Computed values

r²SCAN predicts that a substitutional Cl impurity at the S site (site 1 of 4) in YInGeS4 (P2_1) (1 of 16 replaced) has a total spin magnetic moment of the cell of 1 μB and a largest on-site spin moment of 0.224 μB. rVV10 gives a substitutional Sb impurity at the Se site in AgSe2NbO7 (Cmcm) (1 of 8 replaced) a total spin magnetic moment of the cell of 1 μB and a largest on-site spin moment of 0.226 μB. WC predicts that a neutral In monovacancy in Rb2TlInO4 (P2/m) (supercell size: 32 atoms) has a total spin magnetic moment of the cell of 3 μB and a largest on-site spin moment of 0.282 μB. r2SCAN+rVV10 predicts that a substitutional Ge impurity at the Ga site (site 1 of 2) in InGaAlP3 (Pm) (1 of 4 replaced) (remark: doubtful) has a total spin magnetic moment of the cell of 0.311 μB and a largest on-site spin moment of 0.050 μB. LDA predicts that Zn substituting for Li (site 2 of 2) in Li2CaHfF8 (I-4) (1 in 4) (remark: doubtful) has a total spin magnetic moment of the cell of 0.000 μB and a largest on-site spin moment of 0.000 μB. mTASK predicts that a substitutional Cd impurity at the Li site (site 2 of 2) in Li2ScRhO4 (P2/m) (1 of 8 replaced) has a total spin magnetic moment of the cell of 1 μB and a largest on-site spin moment of 0.218 μB. PBEsol predicts that a neutral Zn vacancy (site 1 of 3) in Mg2CdZn3S6 (Cm) (48-atom cell) (remark: doubtful: it relaxed to a cell whose proportions differ from the given one's by over 8%) has a total spin magnetic moment of the cell of 0.751 μB and a largest on-site spin moment of 0.119 μB. r²SCAN predicts that a substitutional Mo impurity at the Ti site in LiNbO3-type zinc metatitanate (1 of 8 replaced) has a total spin magnetic moment of the cell of 2 μB.